At the DFT-r2SCAN level, Sb substituting for Sn (next to 2 Ge and 2 Sn) in Sn2Ge3 in C2 (1 in 12) shows an a-axis lattice constant of 13.51 Å, a unit cell dimension b of 6.062 Å, a length of lattice vector c of 9.544 Å, a mean dopant–neighbour distance over the 4 closest atoms of 2.788 Å and a volume change per atom of 1.095 %.
At the DFT-PBEsol level, a gold atom occupying a rhodium lattice site (Au(Rh)) (4-fold site) in La2P4PtRh3 in C222, orthorhombic (substituted fraction x = 1/9) shows an a-axis lattice constant of 5.962 Å, a unit cell dimension b of 5.981 Å, a length of lattice vector c of 9.505 Å, a mean dopant–neighbour distance over the 4 closest atoms of 2.583 Å and a volume change per atom of 1.453 %.
At the r2SCAN+D3(BJ) level, MoSe10Ta4 in Cm, monoclinic shows an a-axis lattice constant of 5.921 Å, a unit cell dimension b of 3.419 Å and a length of lattice vector c of 32.19 Å.
According to DFT-PBEsol, Sc2Te in C2/m, monoclinic has an a-axis lattice constant of 15.00 Å, a unit cell dimension b of 3.893 Å, a length of lattice vector c of 10.46 Å, a crystal density of 4.738 g/cc, a ⟨d_NN⟩ of 2.924 Å and a β angle of the conventional unit cell of 93.03 degrees.
According to DFT-r2SCAN, La2AgIn3 in P3m1 has an a-axis lattice constant of 4.917 Å, a length of lattice vector c of 7.982 Å, a crystal density of 7.254 g/cc, a ⟨d_NN⟩ of 3.037 Å and a min. internuclear distance of 2.880 Å.
Experimentally, UPt3 (P63/mmc) has a = 5.764, c = 4.899 Å (hexagonal) and a density of 19.4 g/cm³ (hexagonal, from lattice parameters). According to DFT-PBEsol, UPt3 in P63/mmc has an a-axis lattice constant of 5.670 Å, a length of lattice vector c of 4.962 Å, a crystal density of 19.79 g/cc, a ⟨d_NN⟩ of 2.818 Å and a min. internuclear distance of 2.812 Å.
According to DFT-PBEsol, a (110)-oriented film of PdPtTe4 (≈12-Å-thick layer, indices in the ordered crystal's lattice basis) has an a-axis lattice constant of 7.002 Å, a unit cell dimension b of 10.99 Å, a ⟨d_NN⟩ of 2.615 Å and a thickness t measured between outermost atomic centres of 11.14 Å.
At the DFT-r2SCAN level, a vanadium atom occupying a niobium lattice site in A15 AuNb3 (substituted fraction x = 1/24) shows an a-axis lattice constant of 5.207 Å, a mean dopant–neighbour distance over the 14 closest atoms of 3.007 Å and a volume change per atom of -0.554 %.